Simulation summary

rev-vdW-DF2 run on transition state of oxygen in-diffusion at the silicon-terminated ZrSi₂(021) surface, axes c < a < b, the most weakly bound atom of an adsorbed layer of 9.8 O atoms/nm² (6 per cell), with the others left on the surface, between its most stable site on the surface and that up to 2.58 Å deep (remark: magnetic, but relaxed without spin) finished: O height above the topmost atoms of the clean surface = -0.23 Å, r(O–nearest Si) = 1.67 Å, r(O–nearest Zr) = 2.04 Å, d(O–O) to the nearest other atom of the adlayer = 2.60 Å, q_Bader(O) = -1.40 e